First-principles data

gaseous InH3(AsH3)⁻, doublet, anion of: (arsine)trihydridoindium by ωB97X-D3(BJ) → In-H distance (center to ligand) 1.771 Å, In-As distance 2.843 Å, smallest As-In-H angle 104 degrees, largest As-In-H angle 110 degrees, H-In-H angle 113 degrees